InGaZnO4 (amorphous, quench rate = 270 K/ps), In atom (with a share of the trapped electrons; neighbours O at 2.10, 2.24 and 2.25 Å; nearest metal Zn at 3.02 Å; 3.65 Å from the defect) at interstitial H (charge -1; as a hydroxyl; nearest metals Zn at 2.2 Å, Zn at 2.3 Å, In at 2.5 Å, In at 2.6 Å and In at 2.7 Å)
functional: r²SCAN
remark: such values missed their lab check, which had only other elements; a learned potential made the glass; metals trap two of the electrons, and in HSE06 such forms are almost never as stable as charge +1; includes a lasting rearrangement of the glass
quadrupole coupling C_Q of ¹¹⁵In: -354 MHz
field-gradient asymmetry η: 0.12

α-quartz SiO2 (P3221), vacancy of Si, charge -3, spin 1/2, about C1 symmetry, nucleus: O with 1 Si at 1.57 Å, 2.35 Å from the atom with the most spin
functional: r2SCAN on HSE06 geometries
remark: HSE06, which gave the structure, may spread the hole too far; in a test radical the isotropic part was over 25% off the all-electron value
isotropic ¹⁷O hyperfine coupling a: -129 MHz
axial ¹⁷O hyperfine coupling b (A∥ = a + 2b): -46.6 MHz